Formula	Symmetry	Case	Method	Exfoliation energy per unit area (HSE06+TS-vdW) [meV Å⁻²]
Sb2Se2S	R-3m, no. 166	scheme: MBD-FI, parts: layers	HSE06+TS (on r²SCAN+rVV10's structures)	15.6
Sc2Zr4O8Se2S	P-3m1, no. 164	scheme: MBD-FI, parts: layers	HSE06+TS (on r²SCAN+rVV10's structures)	39.3